Computed values

Task: estimate the r²SCAN result for InGaB2P4 (Amm2) (remark: without LO-TO splitting).
Answer: ω_max(Γ) 668 cm^-1

Q: What does DSH give for Li3Ti3Ir3SnSi2 (Imm2) (biaxially strained by +2.25% in the (100) plane, cell otherwise fixed)?
A: The theoretical minimum vertical band gap is 1.758 eV.

Task: estimate the r2SCAN+D3(BJ) result for Hf2PtS4Se2 (P3m1).
Answer: D_calc 6.986 g/cc, mean nearest-neighbour distance 2.520 Å, cell length a 3.643 Å, lattice parameter c 17.33 Å and ⟨d⟩ from the Hf site to its 6 NNs 2.569 Å

Q: What does PBEsol give for Pb3Ge2Sn (P3m1)?
A: The average volume per atom is 33 Å^3/atom.

Task: estimate the SevenNet-l3i5 (machine-learned potential) result for ZrTiCu (P4/mmm).
Answer: bulk modulus B_0 118 GPa

Task: estimate the HISS result for ZrTiNi2Ge4 (P4mm) (at 20 GPa).
Answer: theoretical band gap 0.0 eV

Task: estimate the r²SCAN result for Rb2Zn2OSe2 (C2/m) (+2% axial strain along [100] at fixed cross-section).
Answer: lowest zone-centre optic mode frequency (negative when imaginary) 67.00 cm^-1, mean clamped-ion dielectric constant 4.347 and orientationally averaged refractive index in the long-wavelength limit 2.085

Task: estimate the PBEsol result for ZrRuFeGe (F-43m).
Answer: lowest zone-centre optic mode frequency (negative when imaginary) 189.1 cm^-1

Q: What does PBEsol give for InGaAlN3 (Cm) (remark: doubtful)?
A: The hole effective mass m_h* harmonically averaged over directions is 0.395 m_0.

Experimentally, unstrained MgO (Fm-3m) has a band gap of 7.8 eV (direct).
Task: estimate the HSEsol result for MgO (R3m) (on the lattice of ZnO).
Answer: theoretical minimum vertical band gap 5.330 eV

Q: What does PBEsol give for Ba2SrNa (P4mm)?
A: The ΔE_f is 0.0 eV atom⁻¹.

Q: What does r2SCAN+D4 give for ordered InP0.5As0.25Sb0.25 (P-4m2) (remark: doubtful: it includes the strain energy of another functional's geometry)?
A: The ΔE_f is -0.3 eV atom⁻¹.

Task: estimate the HISS+SOC result for YScC (P2/m).
Answer: lowest zone-centre optic mode frequency (negative when imaginary) 123.0 cm^-1

Q: What does MS2 give for CaNiZnSi2 (I-4m2)?
A: The density of states within about 0.2 eV of the Fermi energy is 0.371 states/eV per atom.

Q: What does HSE06 give for ZrCr2SiC4 (P3m1)?
A: The lowest zone-centre optic mode frequency (negative when imaginary) is 88.72 cm^-1.

Q: What does PBEsol give for ordered Sr0.5Ca0.5Te (P4/mmm) (remark: without LO-TO splitting)?
A: The ω_max(Γ) is 147 cm^-1.

Q: What does PBEsol give for RbPtO6I (P312)?
A: The static dielectric constant ε_0 is 7.

Task: estimate the AM05 result for fluorite-type AuIn2 (-1.6% uniaxial deformation along [111]).
Answer: density of states within about 0.2 eV of the Fermi energy 0.343 states/eV per atom, average v_F 11.84 10⁵ m/s, elastic strain energy 1.159 meV/atom and uniaxial tensile stress (negative in compression) -1.158 GPa

Task: estimate the SCAN result for CaCr2As2 (P-3m1) (remark: not the ground state).
Answer: net magnetization 1.6 Bohr magnetons per atom

Q: What does PBEsol give for HfNbVN3 (P312)?
A: The ΔE_f is -1.2 eV atom⁻¹.

Task: estimate the r²SCAN result for Ir7Ru (P-6m2).
Answer: average volume per atom 14 Å^3/atom

In the lab, unstrained BeSe (adamantine, F-43m) shows a band gap of 4.3 eV (300 K).
Q: What does evGW0@r2SCAN give for wurtzite BeSe (under +4.5% shear between [1-100] and [11-20])?
A: The theoretical band gap is 4.3 eV.

Q: What does r2SCAN+SOC give for V2Cu (Fmmm) (constrained to the V2Pd lattice)?
A: The density of states within about 0.2 eV of the Fermi energy is 0.974 states/eV per atom and the average v_F is 3.000 10⁵ m/s.

Task: estimate the r²SCAN result for ordered Mg0.25Zn0.75Cl2 (C2).
Answer: ΔE_f -1.5 eV atom⁻¹